DFT results

## tetragonal Nb2Se (P4/nmm)
rev-vdW-DF2 results
remark: doubtful: it includes the strain energy of another functional's geometry
formation energy: -0.52 eV per atom